Experiment gives unstrained CaFCl (rorisite, P4/nmm) a refractive index of 1.635 (at 589 nm, along c).
Task: estimate the GGA-PBE result for rorisite (CaFCl) (+3.6% biaxial strain in (100), no Poisson relaxation).
Answer: wavenumber of the lowest-lying optical phonon at the Brillouin zone centre (negative if imaginary) 93.09 cm⁻¹, one-third of the trace of the high-frequency dielectric tensor 2.922 and n$_{avg}$ (long-wavelength limit, mean over directions) 1.709

Task: estimate the EAM (force field) result for TiWAl$_{2}$ [Pmmm, #47].
Answer: wavenumber of the lowest-lying optical phonon at the Brillouin zone centre (negative if imaginary) -33.29 cm⁻¹